Relaxed structures from a DFT study of interstitial H near the interface of Al2O3 on As-terminated GaAs(001)

They can include metastable forms and reference structures, such as a clean host or a free molecule. Learned potentials proposed many of the starting structures, and made any amorphous part.

A periodic cell (Al56As56Ga48H5O78, charge -1), relaxed in r2SCAN:
243
Lattice="11.3358 0 0 0 11.3358 0 -0.0883 -0.3394 31.3893" pbc="T T T"
As 9.588 3.432 0.228
As 3.646 3.573 0.306
As 0.89 0.435 0.421
As 1.177 6.589 0.354
As 7.508 7.302 0.359
H 0.106 5.535 0.574
As 10.336 10.058 0.589
As 4.86 10.17 0.729
As 6.565 0.609 0.944
Ga 8.549 5.317 1.477
Ga 11.194 2.514 1.736
Ga 5.377 2.702 1.776
Ga 2.73 5.299 1.751
Ga 0.046 8.097 1.868
Ga 5.883 8.196 1.9
Ga 2.771 11.034 1.907
Ga 8.577 10.96 2.105
As 7.063 3.98 3.059
As 4.242 6.764 3.106
As 1.338 3.874 3.212
As 9.838 6.708 3.168
As 4.13 1.181 3.31
As 1.448 9.515 3.293
As 9.933 1.157 3.361
As 7.137 9.556 3.472
Ga 5.646 5.343 4.538
Ga 8.406 2.584 4.617
Ga 11.266 5.311 4.593
Ga 2.718 2.545 4.72
Ga 2.863 8.089 4.653
Ga 8.534 8.064 4.746
Ga 0.003 10.976 4.681
Ga 5.603 11.052 4.683
As 4.223 3.961 6.029
As 1.389 6.697 6.029
As 1.371 1.066 6.115
As 7.043 1.128 6.056
As 9.849 3.939 6.06
As 7.023 6.697 6.078
As 4.212 9.578 6.063
As 9.929 9.554 6.088
Ga 8.47 11.001 7.446
Ga 5.615 2.533 7.454
Ga 11.258 2.49 7.469
Ga 2.8 5.326 7.476
Ga 8.445 5.315 7.5
Ga 0.007 8.129 7.464
Ga 5.633 8.166 7.466
Ga 2.801 10.982 7.502
As 4.228 1.094 8.872
As 9.863 1.07 8.89
As 1.367 3.896 8.87
As 7.028 3.904 8.901
As 9.887 6.745 8.868
As 4.207 6.762 8.883
As 1.385 9.545 8.891
As 7.056 9.584 8.866
Ga 2.792 2.487 10.288
Ga 8.441 2.483 10.306
Ga 11.278 5.31 10.279
Ga 5.628 5.353 10.29
Ga 2.792 8.151 10.322
Ga 8.469 8.156 10.279
Ga 11.279 10.95 10.279
Ga 5.655 11.023 10.282
As 1.372 1.03 11.654
As 7.069 1.065 11.743
As 4.209 3.942 11.681
As 9.822 3.943 11.697
As 1.361 6.701 11.703
As 7.065 6.743 11.709
As 4.225 9.608 11.671
As 9.85 9.556 11.718
Ga 11.23 2.438 12.984
Ga 5.664 2.567 13.081
Ga 2.779 5.304 13.142
Ga 11.233 8.076 13.094
Ga 5.663 8.217 13.059
Ga 2.812 11 13.111
Ga 8.425 5.333 13.214
Ga 8.472 10.968 13.198
As 4.234 1.182 14.442
As 1.335 3.756 14.401
As 1.363 9.482 14.419
As 9.936 1.082 14.508
As 4.266 6.807 14.466
As 7.013 3.898 14.642
As 9.874 6.723 14.645
As 7.013 9.532 14.594
Ga 11.198 5.023 15.864
Ga 2.81 8.174 15.885
Ga 0.097 10.96 15.862
Ga 5.649 11.146 15.865
Ga 8.502 2.424 16.027
Ga 2.77 2.474 15.951
Ga 5.465 5.31 15.989
Ga 8.508 8.218 16.113
As 1.893 6.05 16.956
As 9.57 10.136 17.101
As 3.687 10.188 17.101
As 1.834 0.592 17.352
As 10.093 3.581 17.449
As 3.678 4.329 17.385
As 7.005 1.057 17.481
As 6.994 6.682 17.488
H 5.908 2.149 17.591
H 1.391 6.267 18.369
Al 8.63 5.17 18.533
Al 9.992 9.815 19.378
Al 4.2 10.171 19.452
O 9.614 6.103 19.651
Al 6.311 7.327 19.732
O 10.832 8.285 19.921
O 5.298 0.174 20.027
O 4.981 8.633 19.97
O 8.367 10.1 20.016
O 8.118 4.266 20.071
O 2.157 7.456 20.15
O 2.541 10.251 20.14
O 2.684 1.923 20.237
Al 7.232 0.028 20.338
O 5.413 3.136 20.305
Al 1.444 0.504 20.415
O 5.036 6.164 20.435
Al 1.131 9.026 20.358
O 0.035 10.602 20.363
Al 4.405 1.67 20.522
O 0.231 4.585 20.546
O 8.177 1.537 20.582
O 0.203 1.894 20.589
O 2.702 4.641 20.599
Al 1.423 5.881 20.658
Al 3.849 7.473 20.681
Al 7.169 3.015 20.767
Al 1.447 3.228 20.838
O 7.62 7.719 20.837
Al 9.779 4.735 20.886
Al 9.496 7.41 20.879
Al 4.441 4.559 20.969
Al 9.918 1.636 21.292
O 9.614 3.258 22.04
Al 7.767 9.109 22.026
O 9.625 6.034 22.121
O 9.526 8.87 22.093
O 0.987 8.999 22.135
O 7.167 10.825 22.13
O 1.792 0.511 22.26
O 4.457 1.485 22.269
O 1.252 6.313 22.39
O 3.64 7.699 22.389
Al 10.86 10.05 22.367
O 10.114 0.346 22.461
O 6.93 2.972 22.546
O 4.48 4.164 22.663
O 1.424 3.376 22.758
Al 3.429 0.265 23.017
Al 1.971 7.847 22.999
O 4.112 10.095 23.105
O 6.65 8.454 23.333
Al 5.343 2.6 23.356
Al 8.475 3.12 23.409
Al 4.863 8.601 23.368
Al 1.388 1.748 23.478
Al 1.198 4.982 23.557
Al 7.468 0.227 23.741
H 5.039 6.335 23.787
Al 9.505 5.979 23.862
O 8.615 1.567 24.148
O 11.108 10.232 24.176
O 5.98 0.946 24.349
Al 4.353 5.019 24.344
O 2.794 1.153 24.443
O 8.469 4.555 24.399
Al 10.015 0.398 24.458
O 0.01 1.684 24.504
O 11.066 5.326 24.521
O 2.544 5.498 24.547
O 9.066 7.498 24.479
O 8.621 10.45 24.549
O 1.998 8.403 24.661
O 5.048 3.419 24.871
Al 6.621 7.785 25.097
O 4.89 8.36 25.114
Al 9.193 8.961 25.365
Al 0.755 9.481 25.374
O 6.604 6.183 25.602
Al 3.42 9.094 25.859
Al 5.627 0.436 26.01
Al 7.64 4.93 25.989
O 4.256 10.672 26.067
Al 2.886 0.589 26.151
Al 0.029 1.961 26.256
Al 10.872 5.066 26.309
Al 2.649 6.062 26.308
O 7.682 8.653 26.34
O 1.933 10.356 26.278
O 4.046 5.049 26.391
O 10.765 8.827 26.382
O 10.33 0.539 26.502
Al 4.801 3.488 26.644
O 10.706 3.44 26.712
O 9.184 5.605 26.742
O 4.49 1.627 26.803
O 1.715 1.841 26.81
O 7.018 0.173 26.933
O 6.599 3.813 27
O 1.057 5.677 26.998
O 3.074 7.71 26.966
Al 7.811 8.406 28.051
Al 11.159 8.762 28.159
Al 10.36 0.427 28.281
O 3.741 3.188 28.434
Al 1.749 2.409 28.539
Al 8.945 5.616 28.509
Al 6.962 0.187 28.646
O 7.544 6.748 28.586
Al 4.461 1.45 28.713
O 9.474 8.664 28.711
O 0.239 10.437 28.682
O 11.207 1.879 28.818
Al 6.816 3.59 28.768
O 1.034 7.655 28.756
Al 2.958 7.729 28.76
Al 1.041 5.767 28.923
O 5.157 -0.206 28.973
O 6.233 1.955 29.05
O 8.476 4.014 28.99
O 8.832 0.096 29.126
O 2.682 0.933 29.071
O 10.582 5.44 29.064
O 2.905 5.939 29.108
O 1.155 3.923 29.243
O 7.159 9.581 29.245
O 4.878 7.822 29.265
O 5.651 4.893 29.395
O 2.961 9.464 29.37
Al 10.653 3.572 29.47
Al 3.89 4.519 29.629
Al 1.787 10.8 29.578
Al 6.134 6.587 29.727
Al 4.783 9.577 29.708
Al 8.843 9.827 29.971
H 6.852 0.448 30.881

A periodic cell (Al56As56Ga48H5O78, charge +1), relaxed in r2SCAN:
243
Lattice="11.3358 0 0 0 11.3358 0 -0.0883 -0.3394 31.3893" pbc="T T T"
As 9.626 3.455 0.025
As 3.654 3.509 0.239
As 1.13 6.512 0.257
As 7.548 7.297 0.299
As 0.886 0.398 0.376
H 0.065 5.456 0.497
As 10.349 10.011 0.562
As 4.863 10.146 0.736
As 6.577 0.577 0.917
Ga 8.585 5.271 1.396
Ga 11.166 2.517 1.616
Ga 2.718 5.253 1.681
Ga 5.392 2.668 1.752
Ga 0.053 8.056 1.814
Ga 5.906 8.169 1.876
Ga 2.766 11.013 1.892
Ga 8.591 10.929 2.085
As 7.082 3.966 3.002
As 4.244 6.728 3.042
As 1.326 3.842 3.147
As 9.851 6.668 3.118
As 4.135 1.162 3.284
As 9.947 1.16 3.292
As 1.452 9.476 3.252
As 7.152 9.529 3.451
Ga 5.657 5.322 4.5
Ga 8.419 2.567 4.583
Ga 11.282 5.288 4.563
Ga 2.878 8.063 4.622
Ga 0.011 10.967 4.637
Ga 2.719 2.539 4.687
Ga 8.558 8.035 4.72
Ga 5.614 11.031 4.669
As 7.057 1.115 6.034
As 4.232 3.948 6.002
As 9.861 3.922 6.035
As 1.401 6.679 6.006
As 7.034 6.678 6.048
As 4.221 9.555 6.042
As 1.379 1.052 6.084
As 9.942 9.544 6.059
Ga 5.625 2.521 7.44
Ga 0.021 8.122 7.449
Ga 8.484 10.987 7.436
Ga 11.271 2.476 7.457
Ga 2.815 5.315 7.466
Ga 8.457 5.301 7.485
Ga 5.65 8.15 7.454
Ga 2.81 10.971 7.485
As 4.236 1.084 8.866
As 9.876 1.06 8.889
As 1.379 3.886 8.867
As 7.038 3.896 8.896
As 9.897 6.738 8.86
As 4.222 6.751 8.881
As 1.396 9.539 8.888
As 7.067 9.572 8.866
Ga 2.804 2.48 10.295
Ga 8.456 2.479 10.307
Ga 5.641 5.343 10.298
Ga 11.291 5.308 10.28
Ga 2.809 8.149 10.321
Ga 8.483 8.148 10.288
Ga 11.294 10.946 10.289
Ga 5.664 11.015 10.284
As 1.385 1.029 11.681
As 4.219 3.938 11.703
As 9.838 3.939 11.713
As 1.378 6.702 11.713
As 7.078 6.733 11.733
As 4.233 9.607 11.691
As 9.862 9.555 11.736
As 7.076 1.066 11.751
Ga 11.248 2.447 13.016
Ga 5.678 2.565 13.103
Ga 11.258 8.081 13.109
Ga 5.672 8.213 13.077
Ga 2.828 11.002 13.143
Ga 2.786 5.306 13.163
Ga 8.445 5.323 13.241
Ga 8.482 10.979 13.208
As 9.937 1.096 14.547
As 4.251 1.193 14.494
As 1.345 3.768 14.456
As 4.27 6.81 14.505
As 1.367 9.496 14.469
As 7.023 9.543 14.612
As 7.025 3.885 14.691
As 9.909 6.719 14.668
Ga 11.213 5.028 15.933
Ga 2.807 8.172 15.927
Ga 0.094 10.983 15.906
Ga 5.646 11.128 15.909
Ga 2.79 2.496 16.004
Ga 5.477 5.315 16.019
Ga 8.524 2.432 16.093
Ga 8.54 8.228 16.092
As 1.911 6.052 17.045
As 9.556 10.15 17.138
As 3.673 10.21 17.154
As 1.829 0.624 17.414
As 10.093 3.591 17.541
As 3.707 4.343 17.461
As 7.052 6.709 17.471
As 7.027 1.011 17.565
H 5.929 2.095 17.76
H 1.421 6.261 18.469
Al 8.662 5.226 18.603
Al 10.019 9.854 19.4
Al 4.222 10.332 19.482
Al 6.391 7.489 19.643
O 9.718 6.119 19.698
O 10.881 8.346 19.964
O 5.078 8.822 20.003
O 5.283 0.346 20.112
O 8.391 10.153 20.122
Al 7.248 0.154 20.24
O 8.127 4.382 20.202
O 2.211 7.534 20.227
O 2.569 10.348 20.202
O 2.708 2.03 20.312
O 5.087 6.348 20.308
Al 1.449 0.601 20.388
Al 1.167 9.109 20.387
O 0.04 10.678 20.401
O 5.448 3.297 20.481
O 8.216 1.626 20.595
Al 4.418 1.83 20.619
O 0.229 1.989 20.617
O 0.337 4.656 20.654
Al 3.924 7.65 20.656
Al 1.519 5.953 20.784
O 7.72 7.76 20.773
Al 7.223 3.087 20.864
O 2.82 4.717 20.854
Al 4.561 4.797 20.936
Al 9.862 4.774 20.932
Al 9.577 7.436 20.916
Al 1.497 3.288 20.973
Al 9.959 1.667 21.292
Al 7.858 9.255 21.829
O 9.654 3.277 22.076
O 7.188 10.93 22.12
O 9.718 6.073 22.18
O 9.585 8.915 22.151
O 1.048 9.085 22.165
O 1.725 0.646 22.287
O 4.397 1.692 22.396
O 3.755 7.778 22.395
Al 10.913 10.14 22.394
O 10.109 0.411 22.506
O 1.321 6.396 22.515
O 6.945 2.931 22.662
O 4.977 5.101 22.735
H 5.9 5.397 22.744
O 1.476 3.463 22.913
Al 3.335 0.372 23.004
Al 2.068 7.946 22.999
O 4.148 10.268 23.017
O 6.68 8.53 23.162
Al 4.938 8.817 23.263
Al 8.561 3.055 23.445
Al 1.33 1.817 23.603
Al 5.54 2.284 23.585
Al 1.301 5.088 23.713
Al 7.577 0.151 23.754
Al 9.543 5.947 23.906
O 8.621 1.535 24.248
O 11.226 10.356 24.191
O 6.068 0.811 24.444
O 8.49 4.52 24.364
O 2.739 1.118 24.502
O 8.737 7.392 24.466
Al 10.064 0.415 24.582
O -0.047 1.82 24.642
Al 4.6 5.147 24.637
O 2.775 5.61 24.585
O 8.694 10.39 24.589
O 11.098 5.389 24.659
O 2.061 8.481 24.666
O 4.925 3.377 24.789
Al 6.752 7.686 24.822
O 4.92 8.21 24.925
O 6.302 5.939 25.003
Al 9.127 8.865 25.373
Al 0.78 9.517 25.397
Al 7.519 4.9 25.843
Al 3.479 8.98 25.808
O 4.258 10.554 26.015
Al 5.643 0.268 26.093
Al 2.86 0.532 26.193
O 7.561 8.525 26.273
O 10.739 8.733 26.291
Al -0.017 1.983 26.442
Al 2.733 6.015 26.408
O 1.911 10.342 26.392
O 10.304 0.5 26.512
O 4.172 5.027 26.463
Al 10.819 5.129 26.505
O 8.99 5.64 26.609
Al 4.738 3.36 26.658
O 4.501 1.515 26.791
O 1.73 1.882 26.804
O 6.55 3.797 26.899
O 7.044 0.008 26.988
O 10.597 3.473 26.965
O 1.143 5.593 26.961
O 3.175 7.664 26.964
Al 7.701 8.416 28.005
Al 11.122 8.674 28.119
Al 10.335 0.294 28.289
O 3.76 3.145 28.38
Al 8.835 5.676 28.397
O 7.411 6.743 28.477
Al 1.761 2.369 28.553
O 10.556 5.521 28.646
O 9.405 8.598 28.616
Al 6.967 0.13 28.706
Al 4.459 1.402 28.749
O 11.222 1.765 28.673
Al 6.811 3.571 28.702
O 1.054 7.613 28.679
O 0.208 10.329 28.662
O 8.471 4.035 28.847
Al 2.973 7.705 28.762
Al 1.053 5.736 28.922
O 5.15 -0.238 28.986
O 2.678 0.88 29.036
O 6.245 1.932 28.977
O 2.925 5.884 29.034
Al 10.549 3.529 29.057
O 1.07 3.89 29.135
O 8.824 -0.002 29.153
O 5.665 4.858 29.349
O 4.846 7.786 29.284
O 7.109 9.53 29.259
O 2.954 9.428 29.365
Al 3.916 4.477 29.608
Al 1.763 10.742 29.557
Al 6.107 6.563 29.738
Al 4.768 9.546 29.74
Al 8.809 9.702 29.992
H 6.87 0.412 30.847

A periodic cell (Al56As56Ga48H5O78, net moment 1 μB), relaxed in r2SCAN:
243
Lattice="11.3358 0 0 0 11.3358 0 -0.0883 -0.3394 31.3893" pbc="T T T"
As 9.569 3.419 0.208
As 3.643 3.542 0.265
As 1.161 6.558 0.318
As 7.511 7.283 0.337
As 0.872 0.406 0.402
H 0.092 5.503 0.544
As 10.326 10.025 0.57
As 4.85 10.144 0.739
As 6.559 0.584 0.934
Ga 8.541 5.297 1.48
Ga 11.178 2.499 1.725
Ga 2.723 5.27 1.725
Ga 5.375 2.682 1.764
Ga 0.042 8.071 1.853
Ga 5.885 8.169 1.9
Ga 2.758 11.013 1.907
Ga 8.573 10.933 2.1
As 7.059 3.956 3.056
As 4.238 6.733 3.096
As 1.338 3.853 3.202
As 9.84 6.685 3.164
As 4.128 1.162 3.303
As 1.442 9.487 3.287
As 9.931 1.133 3.354
As 7.138 9.531 3.473
Ga 5.646 5.318 4.546
Ga 8.407 2.56 4.625
Ga 11.271 5.293 4.601
Ga 2.724 2.528 4.724
Ga 2.862 8.066 4.657
Ga 0.005 10.954 4.687
Ga 5.604 11.032 4.691
Ga 8.541 8.044 4.754
As 4.234 3.934 6.044
As 1.389 6.681 6.047
As 1.379 1.045 6.12
As 7.047 1.105 6.07
As 9.855 3.918 6.068
As 7.03 6.673 6.085
As 9.934 9.534 6.101
As 4.213 9.555 6.071
Ga 5.627 2.508 7.487
Ga 11.271 2.473 7.484
Ga 2.811 5.305 7.487
Ga 8.455 5.297 7.521
Ga 0.009 8.118 7.499
Ga 5.64 8.143 7.479
Ga 2.807 10.963 7.523
Ga 8.478 10.98 7.468
As 4.234 1.068 8.907
As 9.879 1.052 8.91
As 1.387 3.873 8.888
As 7.046 3.886 8.936
As 4.215 6.737 8.899
As 9.891 6.725 8.905
As 1.394 9.536 8.932
As 7.061 9.559 8.887
Ga 2.803 2.469 10.331
Ga 8.478 2.47 10.341
Ga -0.022 5.296 10.302
Ga 5.629 5.33 10.322
Ga 8.461 8.135 10.322
Ga 5.661 10.985 10.318
Ga 11.295 10.957 10.33
Ga 2.805 8.123 10.35
As 1.391 1.035 11.733
As 4.211 3.929 11.735
As 9.894 3.916 11.732
As 9.864 9.54 11.744
As 4.235 9.56 11.72
As 7.079 1.05 11.756
As 1.392 6.675 11.751
As 7.044 6.722 11.76
Ga -0.018 2.487 13.117
Ga 5.678 2.543 13.11
Ga 11.261 8.072 13.124
Ga 2.803 5.289 13.234
Ga 8.473 5.311 13.189
Ga 5.614 8.148 13.163
Ga 2.825 10.956 13.155
Ga 8.483 10.963 13.204
As 4.261 1.132 14.477
As 9.946 1.079 14.534
As 1.386 9.447 14.488
As 1.389 3.828 14.618
As 7.101 3.86 14.613
As 9.898 6.692 14.631
As 4.204 6.769 14.648
As 7.008 9.536 14.599
Ga 0.111 10.981 15.87
Ga 5.636 11.087 15.935
Ga 2.809 2.365 16.034
Ga 5.645 5.296 15.981
Ga 8.531 8.211 16.025
Ga 8.532 2.4 16.071
Ga 11.23 5.142 16.055
Ga 2.641 8.056 16.094
As 9.62 10.064 17.124
As 3.675 10.139 17.173
As 1.825 0.559 17.422
As 4.301 3.851 17.359
As 7.104 6.718 17.431
As 7.071 0.961 17.523
As 10.076 3.563 17.511
As 1.289 6.512 17.545
H 5.981 2.106 17.672
H 0.225 7.583 17.721
Al 8.662 5.193 18.569
Al 10.011 9.855 19.423
Al 4.229 10.251 19.517
O 9.696 6.118 19.65
Al 6.363 7.443 19.596
Al 4.37 4.588 19.666
O 10.862 8.345 19.967
O 5.072 8.73 20.031
O 5.295 0.282 20.113
O 5.039 6.217 20.059
O 8.383 10.157 20.109
O 8.109 4.369 20.151
O 2.255 7.593 20.168
O 2.57 10.357 20.193
Al 7.231 0.139 20.292
O 2.717 1.988 20.264
O 5.425 3.224 20.336
Al 1.465 0.577 20.404
O 2.747 4.677 20.392
Al 1.45 5.951 20.37
Al 1.192 9.095 20.367
O 0.05 10.66 20.374
O 8.171 1.634 20.608
Al 4.42 1.78 20.616
O 0.231 1.957 20.609
O 0.271 4.618 20.582
Al 3.941 7.484 20.661
O 7.682 7.748 20.732
Al 7.156 3.115 20.833
Al 1.496 3.305 20.845
Al 9.835 4.762 20.895
Al 9.545 7.423 20.873
Al 9.942 1.672 21.285
Al 7.822 9.215 21.838
O 9.637 3.283 22.058
O 9.654 6.07 22.123
O 9.552 8.884 22.125
O 1.033 9.053 22.139
O 7.169 10.899 22.123
O 1.779 0.599 22.264
O 1.384 6.336 22.276
O 4.414 1.677 22.381
O 3.763 7.779 22.365
Al 10.894 10.088 22.353
O 10.093 0.368 22.454
O 6.91 2.999 22.635
H 5.756 5.467 22.613
O 1.539 3.461 22.782
O 4.867 5.273 22.912
Al 2.061 7.867 22.91
Al 3.385 0.347 23.008
O 4.211 10.255 23.052
O 6.687 8.492 23.176
Al 4.938 8.762 23.257
Al 8.526 3.095 23.419
Al 1.396 1.833 23.496
Al 1.345 5.103 23.529
Al 5.5 2.379 23.567
Al 7.537 0.175 23.744
Al 9.528 5.975 23.84
O 8.621 1.549 24.176
O 11.168 10.29 24.15
O 6.05 0.881 24.426
O 8.514 4.543 24.384
Al 10.054 0.4 24.472
O 2.763 1.144 24.475
O -0.004 1.747 24.489
O 11.13 5.441 24.5
O 8.771 7.407 24.477
O 2.689 5.621 24.577
O 2.054 8.445 24.59
O 8.66 10.412 24.574
Al 4.624 5.21 24.651
O 4.919 3.408 24.833
Al 6.756 7.685 24.861
O 4.914 8.194 24.935
O 6.357 5.976 25.165
Al 0.78 9.476 25.327
Al 9.138 8.896 25.36
Al 3.459 8.983 25.766
Al 7.574 4.916 25.897
O 4.255 10.56 25.998
Al 5.621 0.307 26.062
Al 2.855 0.525 26.156
Al 0.007 1.986 26.249
Al 10.849 5.089 26.278
O 7.592 8.541 26.293
O 10.747 8.755 26.284
O 1.911 10.319 26.311
Al 2.65 6.03 26.354
O 10.323 0.54 26.465
O 4.111 5.064 26.467
Al 4.725 3.404 26.664
O 10.645 3.463 26.662
O 9.09 5.633 26.668
O 4.471 1.527 26.79
O 1.691 1.829 26.805
O 6.556 3.818 26.932
O 3.108 7.679 26.939
O 7.018 0.047 26.964
O 1.05 5.64 26.981
Al 7.744 8.398 28.021
Al 11.137 8.735 28.094
Al 10.327 0.396 28.245
O 3.776 3.167 28.374
Al 1.662 2.357 28.541
Al 8.896 5.613 28.452
O 7.477 6.725 28.522
O 9.437 8.642 28.623
O 0.204 10.407 28.641
Al 6.947 0.146 28.679
Al 4.434 1.418 28.726
Al 6.796 3.572 28.721
O 1.018 7.636 28.696
Al 2.944 7.714 28.739
O 11.151 1.868 28.765
O 8.461 3.994 28.919
Al 1.015 5.747 28.917
O 5.13 -0.233 28.983
O 6.224 1.931 28.993
O 10.542 5.438 28.977
O 2.887 5.908 29.048
O 8.82 0.059 29.115
O 2.646 0.914 29.058
O 1.111 3.897 29.215
O 7.14 9.551 29.248
O 4.849 7.799 29.263
Al 10.587 3.57 29.432
O 5.646 4.872 29.363
O 2.932 9.438 29.362
Al 3.886 4.495 29.596
Al 1.749 10.766 29.565
Al 6.112 6.567 29.73
Al 4.744 9.552 29.728
Al 8.841 9.778 29.948
H 6.859 0.405 30.866

A periodic cell (Al56As56Ga48H5O78, net moment 1 μB), relaxed in r2SCAN:
243
Lattice="11.3358 0 0 0 11.3358 0 -0.0883 -0.3394 31.3893" pbc="T T T"
As 9.62 3.46 0.082
As 3.626 3.523 0.294
As 1.135 6.537 0.293
As 7.542 7.308 0.317
As 0.865 0.396 0.396
H 0.069 5.48 0.532
As 10.322 10.015 0.571
As 4.856 10.147 0.758
As 6.566 0.585 0.931
Ga 8.586 5.287 1.41
Ga 11.171 2.518 1.64
Ga 2.713 5.278 1.711
Ga 5.386 2.681 1.758
Ga 0.044 8.074 1.825
Ga 5.908 8.181 1.889
Ga 2.759 11.024 1.894
Ga 8.582 10.943 2.089
As 7.08 3.978 3.007
As 4.25 6.744 3.058
As 9.848 6.685 3.13
As 1.325 3.856 3.165
As 4.133 1.172 3.288
As 9.946 1.162 3.305
As 1.451 9.49 3.26
As 7.154 9.542 3.461
Ga 5.664 5.335 4.499
Ga 8.424 2.583 4.573
Ga 11.284 5.305 4.56
Ga 2.884 8.081 4.617
Ga 0.017 10.978 4.637
Ga 2.727 2.554 4.684
Ga 8.564 8.052 4.72
Ga 5.617 11.049 4.659
As 7.066 1.131 6.019
As 9.869 3.936 6.024
As 4.242 3.962 5.997
As 1.411 6.693 5.996
As 7.044 6.691 6.044
As 4.229 9.573 6.032
As 1.389 1.067 6.077
As 9.956 9.554 6.056
Ga 5.643 2.539 7.421
Ga 11.286 2.498 7.434
Ga 2.828 5.335 7.446
Ga 0.042 8.135 7.434
Ga 5.662 8.171 7.431
Ga 8.498 11.007 7.409
Ga 8.475 5.317 7.466
Ga 2.827 10.991 7.466
As 4.257 1.102 8.842
As 1.397 3.904 8.842
As 9.921 6.747 8.839
As 7.086 9.592 8.832
As 9.893 1.08 8.855
As 7.061 3.91 8.87
As 4.238 6.773 8.853
As 1.42 9.556 8.864
Ga 8.506 8.167 10.24
Ga -0.018 10.973 10.241
Ga 5.692 11.036 10.249
Ga 2.831 2.507 10.259
Ga 8.478 2.492 10.274
Ga -0.019 5.32 10.259
Ga 5.67 5.37 10.251
Ga 2.838 8.173 10.294
As 1.416 1.044 11.627
As 4.263 3.962 11.646
As 7.104 1.079 11.717
As 9.861 3.94 11.682
As 1.408 6.726 11.675
As 7.106 6.761 11.679
As 4.278 9.625 11.659
As 9.888 9.578 11.674
Ga 11.294 2.454 12.973
Ga 5.716 8.228 13.049
Ga 5.712 2.592 13.056
Ga 2.854 5.345 13.099
Ga 11.282 8.121 13.05
Ga 2.875 11.038 13.084
Ga 8.456 5.34 13.175
Ga 8.512 10.975 13.154
As 1.409 3.807 14.34
As 4.273 1.23 14.43
As 1.42 9.518 14.388
As 9.939 1.101 14.49
As 4.323 6.843 14.466
As 7.048 3.928 14.628
As 9.916 6.757 14.575
As 7.044 9.593 14.597
Ga 11.281 5.089 15.777
Ga 0.205 11.088 15.785
Ga 5.675 -0.119 15.882
Ga 2.816 2.555 15.927
Ga 2.869 8.23 15.881
Ga 8.564 2.497 16.014
Ga 5.506 5.335 16.001
Ga 8.456 8.144 16.041
As 1.935 6.125 16.934
As 9.957 9.778 17.089
As 3.721 10.261 17.125
As 1.87 0.679 17.34
As 10.261 3.607 17.344
As 3.69 4.392 17.399
As 7.127 1.056 17.467
As 7.101 6.626 17.512
H 6.108 2.17 17.707
H 1.43 6.368 18.336
Al 8.848 5.147 18.54
Al 9.992 9.907 19.482
Al 4.225 10.287 19.497
O 9.766 6.117 19.686
Al 6.364 7.403 19.711
O 10.847 8.377 19.935
O 8.488 4.091 19.961
O 5.042 8.762 19.99
O 5.317 0.278 20.105
O 8.369 10.223 20.081
O 2.189 7.486 20.226
O 2.54 10.311 20.16
O 2.701 1.934 20.287
Al 7.237 0.185 20.442
O 5.445 3.158 20.363
O 5.048 6.312 20.352
Al 1.154 9.068 20.392
O 0.038 10.677 20.427
Al 1.443 0.574 20.502
Al 4.425 1.771 20.612
O 0.409 4.626 20.631
O 8.186 1.653 20.674
O 0.235 1.975 20.674
Al 3.901 7.586 20.675
Al 1.637 5.866 20.831
O 7.733 7.783 20.755
Al 7.204 3.313 20.897
O 2.936 4.657 20.853
Al 9.94 4.736 20.922
Al 9.577 7.417 20.898
Al 1.582 3.262 20.976
Al 4.824 4.716 21.172
Al 9.925 1.704 21.335
H 6.661 4.881 21.362
Al 7.834 9.2 21.911
O 9.579 8.911 22.136
O 9.685 3.301 22.16
O 9.727 6.057 22.155
O 1.026 9.046 22.169
O 7.183 10.873 22.184
O 1.752 0.584 22.34
O 4.369 1.664 22.38
O 3.739 7.714 22.421
Al 10.905 10.13 22.417
O 10.116 0.409 22.528
O 1.338 6.354 22.532
O 6.976 2.809 22.678
O 1.484 3.422 22.922
O 4.767 4.455 22.928
Al 2.052 7.916 23.022
O 4.116 10.21 22.98
Al 3.395 0.365 23.077
O 6.654 8.46 23.174
Al 4.916 8.773 23.277
Al 5.392 2.621 23.47
Al 8.525 3.037 23.474
Al 1.33 1.784 23.612
Al 1.311 5.041 23.719
Al 7.484 0.226 23.807
Al 9.51 5.907 23.877
O 11.183 10.315 24.214
O 8.621 1.53 24.312
O 5.966 0.878 24.416
O 8.472 4.501 24.41
O 2.722 1.105 24.546
O 8.737 7.365 24.464
Al 10.026 0.394 24.572
Al 4.565 5.01 24.642
O 11.079 5.346 24.637
O 2.733 5.582 24.642
O 8.636 10.388 24.588
O -0.047 1.78 24.652
O 2.043 8.48 24.683
Al 6.713 7.624 24.838
O 4.904 8.205 24.949
O 4.92 3.272 25.013
O 6.257 5.901 25.07
Al 9.094 8.858 25.358
Al 0.757 9.503 25.425
Al 3.47 8.96 25.823
Al 7.487 4.876 25.878
Al 5.584 0.319 26.043
O 4.217 10.551 26.005
Al 2.83 0.516 26.232
O 7.547 8.481 26.279
O 10.706 8.723 26.31
Al -0.039 1.965 26.43
Al 10.797 5.088 26.448
Al 2.701 5.994 26.426
O 1.866 10.332 26.441
O 10.283 0.493 26.544
O 4.119 5.003 26.541
O 8.993 5.607 26.651
Al 4.712 3.349 26.772
O 4.437 1.473 26.889
O 1.687 1.851 26.862
O 6.967 0.011 26.971
O 10.601 3.455 26.992
O 6.542 3.811 27
O 1.084 5.6 26.99
O 3.14 7.653 26.989
Al 7.688 8.373 28.006
Al 11.094 8.664 28.126
Al 10.306 0.296 28.313
Al 8.828 5.635 28.431
O 3.743 3.123 28.463
O 7.402 6.706 28.511
Al 1.704 2.337 28.604
O 9.383 8.575 28.638
Al 6.924 0.109 28.683
O 1.018 7.603 28.707
O 0.168 10.317 28.7
Al 4.426 1.369 28.784
O 11.176 1.757 28.764
Al 6.801 3.546 28.767
O 10.524 5.488 28.785
Al 2.936 7.686 28.783
O 8.469 3.995 28.911
Al 1.014 5.719 28.926
O 5.125 -0.263 29.038
O 6.222 1.905 29.025
O 2.641 0.865 29.105
Al 10.526 3.53 29.11
O 2.884 5.874 29.08
O 8.78 -0.019 29.154
O 1.054 3.876 29.179
O 4.82 7.759 29.318
O 7.081 9.496 29.252
O 5.646 4.836 29.429
O 2.928 9.404 29.404
Al 3.885 4.474 29.649
Al 1.732 10.717 29.575
Al 6.092 6.546 29.76
Al 4.747 9.516 29.76
Al 8.775 9.686 29.985
H 6.859 0.406 30.866
